Computed values

[r²SCAN shifted to the HSE06 gap] Sr₃TiNb₄O₁₅ [Pc, No. 7]: n at 589 nm along the indicatrix axis 6° from the crystallographic c axis = 2.17, refractive index for 589 nm light polarised parallel to the b-axis = 2.21, RI at 589 nm (almost normal to the bc plane) = 2.25
[r²SCAN+U shifted to the HSE06 gap] CaFe₂F₁₀ [Pc, No. 7]: refractive index n in the crystallographic c direction at λ = 589 nm = 1.56, refractive index for 589 nm light polarised parallel to the b-axis = 1.73, RI (589 nm, ⊥ bc plane) = 1.75
[r²SCAN shifted to the HSE06 gap] Ca₄Bi₂O₉ [P3̄c1, No. 165]: no(589 nm) = 2.09, refractive index n in the crystallographic c direction at λ = 589 nm = 2.03
[r²SCAN+rVV10 shifted to the HSE06 gap] magnesium indium selenide [R3̄m, No. 166]: no(589 nm) = 2.64, refractive index n in the crystallographic c direction at λ = 589 nm = 3.04
[r²SCAN+U shifted to the HSE06 gap] MgMoF₆ [P3̄1c, No. 163]: no(589 nm) = 1.58, refractive index n in the crystallographic c direction at λ = 589 nm = 1.60
[r²SCAN+rVV10 shifted to the HSE06 gap] Cs₂PS₅ [P1̄, No. 2]: RI at 589 nm (vibration direction 46° from b) = 2.00, n (λ = 589 nm, E at 38° to a) = 2.06, n at 589 nm along the indicatrix axis 17° from the crystallographic c axis = 2.25
[r²SCAN+rVV10 shifted to the HSE06 gap] LiGa(NH2)4 [P21/c]: refractive index for 589 nm light polarised parallel to the b-axis = 1.64, n (λ = 589 nm, E at 16° to a) = 1.65, n at 589 nm along the indicatrix axis 54° from the crystallographic c axis = 1.67
[r²SCAN shifted to the HSE06 gap] Li₆NI₂F [Pmmn, No. 59]: refractive index along the a axis at 589 nm = 2.06, refractive index for 589 nm light polarised parallel to the b-axis = 2.03, refractive index n in the crystallographic c direction at λ = 589 nm = 2.08